Simulation summary

compound, case, theory, remark, result
Si etch reaction in which HF(aq) and H3O⁺(aq) cleave the Si-Si bond of the model cluster SiH(OH)2-SiH3, "associative mechanism, 3 additional explicit waters, preformed etchant complex at 1 mol/L", ωB97M-V/SMD//B3LYP-D4, this method missed its lab check; the change with temperature is unreliable, "Gibbs energy barrier at 80 °C (largest rise from the reactants or any minimum reached first) 107.8 kJ/mol; log10 of the Eyring rate per bond in s⁻¹ (80 °C, 1 mol/L of preassociated etchant) -3.1"
"aqueous cleavage of the Si-O bond of Si-OH at a corner of the cage Si4O6, whose other corners bear H (a cluster model of SiO2) by HF2⁻", "associative attack at 1 molar etchant, with 3 more water molecules included explicitly", ωB97M-V/SMD//B3LYP-D4, this method missed its lab check; the change with temperature is unreliable, "Gibbs energy barrier at 80 °C (largest rise from the reactants or any minimum reached first) 39.5 kJ/mol; log10 of the Eyring rate per bond in s⁻¹ (80 °C, 1 mol/L of etchant) 7.0"
Ti–O bond cleavage by F⁻ in the titanium silicate cluster model TiF3-OSi(OH)3 in aqueous solution, "plus 3 explicit H2O, etchant conc. 1 M, route beginning with attachment of the incoming group to the metal", ωB97M-V/SMD//B3LYP-D4, "this method missed its lab check; the change with temperature is unreliable; the metal has fewer neighbors than in many solids, so may react far more easily than its film; the metal may hold too few waters; ωB97M-V's barriers on metals are below measured ones; forms with a further bridge, which can be much lower, were left out", "Gibbs energy barrier at 80 °C (largest rise from the reactants or any minimum reached first) 38.5 kJ/mol; log10 of the Eyring rate per bond in s⁻¹ (80 °C, 1 mol/L of etchant) 7.2"
Si–Si bond cleavage in the silicon cluster model SiH2F-SiH3 by OH⁻ in the presence of N(CH3)4⁺ in aqueous solution, "associative mechanism, 3 additional explicit waters, preformed etchant complex at 1 mol/L", ωB97M-V/SMD//B3LYP-D4, "this method missed its lab check; the change with temperature is unreliable; rough, as its top isn't a saddle", "Gibbs energy barrier at 80 °C (largest rise from the reactants or any minimum reached first) 35.4 kJ/mol; log10 of the Eyring rate per bond in s⁻¹ (80 °C, 1 mol/L of preassociated etchant) 7.6"
aqueous Ti-O scission with HF as the etching species (Ti(OH)3-OTi(OH)3 cluster for TiO2), "no extra explicit H2O, [etchant] = 1 M, pathway where the new group coordinates to the metal first", ωB97M-V/SMD//B3LYP-D4, "this method missed its lab check; the change with temperature is unreliable; the metal has fewer neighbors than in many solids, so may react far more easily than its film; the metal may hold too few waters; ωB97M-V's barriers on metals are below measured ones; forms with a further bridge, which can be much lower, were left out", "Gibbs energy barrier at 80 °C (largest rise from the reactants or any minimum reached first) 71.7 kJ/mol; log10 of the Eyring rate per bond in s⁻¹ (80 °C, 1 mol/L of etchant) 2.3"
aluminum silicate model compound Si(OH)3-OAl(OH)2(H2O) undergoing Si–O rupture through acidic hydrolysis with H3O⁺ in aqueous medium, "associative attack at 1 molar etchant, with 3 more water molecules included explicitly", ωB97M-V/SMD//B3LYP-D4, "this method missed its lab check; the change with temperature is unreliable; the metal has fewer neighbors than in many solids, so may react far more easily than its film; the metal may hold too few waters; forms with a further bridge, which can be much lower, were left out", "Gibbs energy barrier at 80 °C (largest rise from the reactants or any minimum reached first) 73.6 kJ/mol; log10 of the Eyring rate per bond in s⁻¹ (80 °C, 1 mol/L of etchant) 2.0; Gibbs energy barrier at 160 °C (largest rise from the reactants or any minimum reached first) 76.8 kJ/mol; log10 of the Eyring rate per bond in s⁻¹ (160 °C, 1 mol/L of etchant) 3.7"